Computed values

r²SCAN gives Sr3Pd2Cu3 [Cmcm, orthorhombic] a shear modulus μ of 22 GPa and a modulus of elasticity of 57 GPa.
the study of doping limits (r2SCAN+rVV10, against HSE06's band edges) predicts that K3SiTe3 [C2/m, monoclinic] has an n-type Fermi-level limit below EC of 0.56 eV.
r²SCAN gives a (0001)-oriented surface of PbSn(BO3)2 [R-3, rhombohedral] a surface energy σ of 0.46 J/m^2.
r2SCAN+U predicts that Sr2GaMoO6 [I4/m, tetragonal] has an E_f of -2.65 eV atom⁻¹.